DFT results

Task: estimate the DFT (r2SCAN) result for tetragonal Mn1 Ni2(0 0 1) in I41/amd (thickness t = 16.2 Å).
Answer: density of states within about 0.2 eV of the Fermi level 0.595 states/eV per atom, spin polarisation near the Fermi level -50.31 % and largest spin moment on one atom 3.959 μB

Q: What does MACE-MPA-0 (machine-learned potential) give for Si replacing Ga (next to 2 As and 2 Sb) in tetragonal ordered GaAs0.25Sb0.75 in P-4m2 (1 in every 16 substituted)?
A: The substitution energy is 0.93 eV.